## Pt₂Ge (space group I4/mmm, #139)
r²SCAN results
phonon cutoff energy: 32 meV

## Cs₂Rb₃KI₆ (space group C2/m, #12)
r²SCAN+rVV10 results
square root of the a-axis mean-square displacement of Cs at 298 K: 0.194 Å
rms displacement of Cs along the b axis at 298 K: 0.194 Å
√⟨u_c²⟩ of Cs at 298 K: 0.189 Å
square root of the a-axis mean-square displacement of Rb at 298 K: 0.195 Å
rms displacement of Rb along the b axis at 298 K: 0.194 Å
√⟨u_c²⟩ of Rb at 298 K: 0.196 Å